First-principles data

At the r2SCAN+rVV10 level, a surface Hf atom (bonded to 5 O and F, and to O of the adsorbate; 3.3 Å below the adsorbate-free surface's top heavy atom) beside intact adsorbed acetylacetone (enol) on amorphous HfO2 surface at a coverage of 6.7 F atoms per nm² (surface coverage 0.84 nm⁻²) (remark: one small patch, and a learned potential made the glass; the surface is metastable, as it has a lower form) shows a shortest Hf–O bond of 1.99 Å, a largest bond length d(Hf–O) of 2.57 Å, an interatomic distance between bonded Hf and F atoms of 2.11 Å and a d(Hf–O_ads) of 2.29 Å.